pristine Pt(111), one impact of a neutral 4 eV Xe atom, polar angle of incidence 45°, impact parameters of 0.44 Å and 1.89 Å with respect to two first-layer Pt atoms, surface temperature 0 K, depth counted downward from the top host atom by r2SCAN molecular dynamics (remark: one trajectory, not a mean) => distance from the projectile to its nearest atom (at 1.3 fs) 4.45 Å, distance from the projectile to its nearest atom (at 27.2 fs) 3.90 Å, distance from the projectile to its nearest atom (at 53.6 fs) 3.37 Å, distance from the projectile to its nearest atom (at 80.1 fs) 2.89 Å, distance from the projectile to its nearest atom (at 107.5 fs) 2.52 Å, distance from the projectile to its nearest atom (at 137.4 fs) 2.47 Å